Calculated properties

Calculations on P63/mcm Y5Si3(10-10) on Fd-3m La2Hf2O7(110) with r²SCAN+rVV10 yield a shortest distance across of 2.13 Å and an interface dipole of 0.69 eV.
With r²SCAN+rVV10, we obtain for Ta$_2$C(01$\bar{1}$1) [P$\bar{3}$m1] deposited on MgO(100) [Fm$\bar{3}$m] a shortest distance across of 2.16 Å and an interface dipole of 1.89 eV.